Calculated properties

Rh adatom on freestanding O-doped divacancy graphene with 4 O atoms substituted at the vacancy edge, at its deepest site / r2SCAN+rVV10 (remark: the spin state depends on the k-mesh) / site-projected moment of Rh (Hirshfeld scheme): 0.00 μ_B / net magnetic moment (spin): 0 μ_B